amorphous Al2O3 on amorphous InGaZn4O7, O atom (bonded to 1 H at 0.96 Å, 1 Zn at 2.00 Å and 1 In at 2.29 Å; bonded to the added H; 6.0 Å into the amorphous InGaZn4O7 from the interface) at Sn on Zn's site with added H (charge +3; 6.2 Å into the amorphous InGaZn4O7 from the interface) in a stack
functional: PBEsol ΔSCF on HSE06 geometries
remark: atoms' shifts narrowly missed their lab check; one small model of the interface; includes a wider rearrangement of the stack
E_B(O 1s, with defect) − E_B(O 1s, same atom without defect): 2.63 eV
O 1s core-level shift in the initial-state approximation, with respect to the same atom in the absence of the defect: 1.87 eV
final-state term of ΔE_B(O 1s) relative to the same atom in the defect-free model: 0.76 eV

a regular Hf-O bond near the interface of HfO2 on GaAs(110), 1.8 Å into the amorphous HfO2 from interface 1, the upper (110) face of GaAs against HfO2, total charge 0, reaction: Hf-O + H2 → Hf-H + H-O
functional: r2SCAN
remark: one path at one site in one model; not checked against measurements
energy at the top of the minimum-energy path relative to the unreacted neutral site and isolated H2: 1.54 eV

ZrO2 (polar orthorhombic Pca2₁) doped with La on 6.25% of the cation sublattice and charge-balanced by vacancies on 1.56% of O sites, (111) film, -2% epitaxial strain, one Zr30La2O63 SQS supercell
functional: r²SCAN+rVV10
σ_∥ (mean in-plane stress, tensile positive): -7.0 GPa

indium zinc oxide (amorphous, 2 In per 1 Zn), O atom (bonded to 3 In and 1 Zn at 2.10 to 2.19 Å), melt-quench model no. 3, without defects
functional: r²SCAN with semicore states
remark: such values missed their lab check; a learned potential made the glass
nuclear quadrupole coupling constant C_Q of ¹⁷O: 3.36 MHz